DFT results

| Crystal | Theory | Remark | Log10 of the tunnelling current at breakdown [A/cm²] |
|---|---|---|---|
| 20 µm of 4H-BN, doped to 4e15 cm⁻³ | Quantum ESPRESSO (PBE) | an upper limit | -20 |
| SiC (wurtzite, doping 1E+16 cm⁻³, layer thickness 7 µm) | VASP (mBJ) | an upper limit | -20 |
| 20 µm of 2H-AlGaN2, doped to 2.2e16 cm⁻³ | Band-to-band tunnelling model with HSE06 gap and PBE momentum matrix elements | - | -13.8 |